Compound; Case; Theory; Remark; Result
a free-standing (110) film of 4 cation layers cut from non-polar orthorhombic (Pbcn) ZrO2; indexed on a 5.0 × 5.6 × 5.2 Å cell, with 3 H2O taken up on each face per 39 Å² cell; r2SCAN+rVV10; "not checked against measurements; the Pbcn crystal isn't quite a minimum; it may have no barrier to the lower form; only metastable"; "energy relative to the bulk monoclinic (P21/c) phase and free H2O at 0 K 47.1 meV per cation; energy above the lowest structure found for this film 59 meV per cation"
a free-standing (110) film of 8 cation layers cut from polar orthorhombic (Pca21) Hf0.5Zr0.5O2; polar axis c, Hf and Zr in alternate planes, with 3 H2O taken up on each face per 37 Å² cell; PBEsol on r2SCAN+rVV10 geometries; not checked against measurements; "energy relative to the bulk monoclinic (P21/c) phase and free H2O at 0 K -63.0 meV per cation; energy of the crystal that it was cut from relative to the bulk monoclinic (P21/c) phase 55.8 meV per cation"
a free-standing (112) film of 8 cation layers cut from tetragonal (P42/nmc) HfO2; indexed on a 3.6 × 3.6 × 5.2 Å cell, with 4 H2O taken up on each face per 36 Å² cell; PBEsol on r2SCAN+rVV10 geometries; "not checked against measurements; it may have no barrier to the lower form; only metastable"; energy relative to the bulk monoclinic (P21/c) phase and free H2O at 0 K -50.7 meV per cation